formula & symmetry & theory & remark & result \\
\hline
ordered Ba0.5Sr0.5SO4 & No. 164 & r2SCAN meta-GGA & - & elastic stiffness C11 84.1 GPa; elastic stiffness C12 42.1 GPa; elastic stiffness C13 36.6 GPa; elastic stiffness C33 79.1 GPa; elastic stiffness C44 29.4 GPa; elastic stiffness C14 14.1 GPa \\
Y2CuInTe4 & Cmcm & r²SCAN+rVV10 & - & electron m* (∥ a) 0.23 m₀; electron effective mass along [010] 0.70 m₀; electron m* (∥ c) 14 m₀ \\
Ba2In7Mg & No. 115 & r2SCAN meta-GGA & - & absorptive part of the interband relative permittivity at 0.5 eV 38; absorptive part of the interband relative permittivity at 0.75 eV 26; absorptive part of the interband relative permittivity at 1 eV 29; absorptive part of the interband relative permittivity at 1.25 eV 25; absorptive part of the interband relative permittivity at 1.5 eV 27; absorptive part of the interband relative permittivity at 2 eV 23 \\
K2BaPuO4 & P2/m & r2SCAN meta-GGA & - & calculated E_gap 1.27 eV \\
Co2Mo & No. 63 & r2SCAN meta-GGA & - & plasma energy 2.81 eV; Fermi velocity v_F (rms) 2.62 ×10⁵ m/s; figure of merit ρ_0λ 18.3 ×10⁻¹⁶ Ω m²; ħω_p,min 2.00 eV; maximum plasma frequency 3.53 eV; ρ × λ (best axis) 12.5 ×10⁻¹⁶ Ω m² \\
CIn2Ni6 & No. 225 & r2SCAN meta-GGA & - & absorption cross section per particle volume (C_abs/V) for a small sphere immersed in water, 400 to 700 nm 22 μm²/μm³; absorption cross section per particle volume (C_abs/V) for a small sphere immersed in water, 700 to 1350 nm 6.8 μm²/μm³ \\
B4EuOs4 & No. 86 & r2SCAN meta-GGA & - & density of electronic states at ε_F 0.64 per eV per atom \\
InMg6Pd5 & No. 71 & r2SCAN meta-GGA & - & formation energy per atom -0.62 eV per atom \\
glaserite-type K3O8ScV2 & - & r2SCAN meta-GGA & - & electron effective mass m* 1.60 m₀ \\
CuPd4Sb3Y2 & No. 115 & r2SCAN meta-GGA & - & Bader volume averaged over Y sites 17.1 Å3; Bader volume averaged over Pd sites 21.0 Å3; Bader volume averaged over Cu sites 15.1 Å3; Bader volume averaged over Sb sites 23.9 Å3 \\
AuNb5Ta4 & No. 123 & r2SCAN meta-GGA & - & density of electronic states at ε_F 1.06 per eV per atom \\
Er7FeI12 & No. 148 & HSE06 hybrid DFT & 4f levels left out & calculated smallest valence-to-conduction band separation at the same k-point 0.58 eV \\